At the r2SCAN+rVV10 level, the interface between In(101) and layered boron nitride-structured BN(0001) (remark: this method failed its lab check) shows a work of separation of 0.32 J m-2, a work of adhesion (limited to the metal's work of cohesion) of 0.32 J m-2 and a contact angle θ of 112 degrees. In experiments on In on BN (hexagonal), the work of adhesion is 0.115 J/m² (1273 K, liquid metal, wetting angle). At the r2SCAN+rVV10 level, Cd(0001) on Mo2B(101) (CuAl2 structure) shows a work of separation of 2.45 J m-2, a work of adhesion (limited to the metal's work of cohesion) of 0.92 J m-2, a contact angle θ of 0 degrees and an equilibrium interface separation d_eq of 2.07 angstrom. According to a dielectric-dependent hybrid + spin-orbit coupling, the K0.5Ag0.5Ta0.75Nb0.25O3/Ba0.5Pb0.5TiO3 interface, strained to SrTiO3 (001) has an E_v(K0.5Ag0.5Ta0.75Nb0.25O3) - E_v(Ba0.5Pb0.5TiO3) of -0.734 eV, a computed bandgap of K0.5Ag0.5Ta0.75Nb0.25O3 of 3.162 eV and a computed bandgap of Ba0.5Pb0.5TiO3 of 2.465 eV. According to dielectric-dependent PBE0, an amorphous Tm0.7La0.3O1.29N0.14/GaN stack (remark: a learned potential made the glass; 4f levels left out) has a computed band gap of the dielectric of 4.191 eV. According to r2SCAN with hybrid band edges, an amorphous Zn0.7La0.3O0.84N0.21/4H-SiC stack (remark: a learned potential made the glass) has a valence band offset (VBO, barrier for holes) of 0.995 eV. At the r2SCAN+rVV10 with HSE06 band edges level, the interface between Sn(100) and Si2N2O(110) shows an electron injection barrier of 4.08 eV. According to HSE06 + spin-orbit coupling, the Si/Si0.6875Ge0.3125 interface, strained to Si0.75Ge0.25 (001) has an E_c(Si0.6875Ge0.3125) - E_c(Si) of 0.252 eV, an E_v(Si) - E_v(Si0.6875Ge0.3125) of -0.204 eV, a computed bandgap of Si of 0.961 eV and a computed bandgap of Si0.6875Ge0.3125 of 1.009 eV. According to r2SCAN+rVV10, a monoclinic MoO2(010)/BaMg2Sb2(0001) stack (remark: this method failed a lab check: work of separation) has a work of separation of 0.95 J m-2. At the a dielectric-dependent hybrid + spin-orbit coupling level, the Ba0.5Sr0.5HfO3/LaAl0.25Lu0.75O3 interface, strained to Ba0.5Sr0.5HfO3 (001) shows an E_v(Ba0.5Sr0.5HfO3) - E_v(LaAl0.25Lu0.75O3) of -0.833 eV, a computed bandgap of Ba0.5Sr0.5HfO3 of 6.000 eV and a computed bandgap of LaAl0.25Lu0.75O3 of 6.322 eV. At the r2SCAN+rVV10 level, an AgInO2(01-12)/InSb(100) stack shows a work of separation of 0.87 J m-2, a shortest distance across the interface of 2.15 angstrom and an interface dipole (ID) of 0.17 eV. At the r2SCAN level, RhSi/ZnSe(001) shows a γ_int of 1.57 J m-2. At the r2SCAN with HSE06 band edges level, Nb3Mg in contact with amorphous Al2O3 (remark: a learned potential made the glass; doubtful) shows a hole injection barrier of 4.751 eV. At the HSE06 + spin-orbit coupling level, In0.5Al0.3125Ga0.1875As/Zn0.8125Cd0.1875S0.4375Te0.5625 on InP(110) shows an E_v(In0.5Al0.3125Ga0.1875As) - E_v(Zn0.8125Cd0.1875S0.4375Te0.5625) of 0.264 eV, a computed bandgap of In0.5Al0.3125Ga0.1875As of 1.105 eV and a computed bandgap of Zn0.8125Cd0.1875S0.4375Te0.5625 of 1.764 eV. According to r2SCAN+rVV10, a Bi4Se3(0001)/rhombohedral MoS2(0001) stack (remark: this method failed a lab check: work of separation) has a work of separation of 0.30 J m-2. According to r2SCAN+rVV10 with HSE06 band edges, monolayer SnS on Pt(111) (remark: the sheet didn't stay whole; this method failed a lab check: a barrier's change between two contacts, against spectra) has an electron injection barrier of 0.994 eV and a hole injection barrier of 1.144 eV. According to HSE06, the GaAs/Ge(001) heterojunction with Al replacing an interfacial Ge atom (1.55×10¹⁴ per cm²) has a relative energy E_rel on an interior Ge lattice site (main interface site taken as zero) of 0.72 eV and a ΔE vs. main interface site (Ge site, atomic layer 1 of Ge) of 0.00 eV.